| crystal | method | Al-I distance (reacting bond in the second reactant) [Å] | Al-I Mayer bond order (reacting bond in the second reactant) | Hirshfeld charge on the Al in the second reactant [e] |
|---|---|---|---|---|
| gas-phase formation of RuCl₃I and AlClI₂ from RuCl₄ and AlI₃ via ligand exchange | ωB97X-D3(BJ) | 2.43 | 1.29 | 0.35 |